1. low-density amorphous InGaZnO4 (5.53 g/cm³), In atom (with a share of the trapped electrons; neighbours O at 2.09, 2.15, 2.22 and 2.28 Å; nearest metal In at 2.68 Å; 4.54 Å from the defect) at an O vacancy holding one H (charge -1; as H on metal; the missing O was bonded to 1 In, 1 Ga and 1 Zn; nearest metals Ga at 1.8 Å, Zn at 1.9 Å, In at 2.6 Å, Ga at 2.8 Å and Ga at 3.4 Å): HSE06 on r2SCAN geometries (remark: such values missed their lab check, which had only other elements; a learned potential made the glass; metals trap two of the electrons, and in HSE06 such forms are almost never as stable as charge +1) quadrupole coupling constant C_Q of ¹¹⁵In -254 MHz, EFG asymmetry parameter η 0.58